First-principles data

GGA-PBEsol predicts that Mg3Cd2ZnSe6 (space group P1) (ordered, space group Cm, 50% unlike pairs) has a lattice parameter a of 4.201 Å, a unit cell dimension b of 8.037 Å, a c-axis lattice parameter of 9.983 Å, a theoretical density of 4.428 g/cm3 and an average nearest-neighbor distance of 2.537 Å.
GGA-PBE gives Ca4ZnO5 (space group I4/mmm) (uniaxial strain ∥ [001]: +3%) a lattice parameter a of 3.360 Å, a c-axis lattice parameter of 24.19 Å, a theoretical density of 3.716 g/cm3, an average nearest-neighbor distance of 2.298 Å, a shortest center-to-vertex distance in the O coordination polyhedron of 2.240 Å and a maximum first-shell bond length around oxygen of 2.557 Å.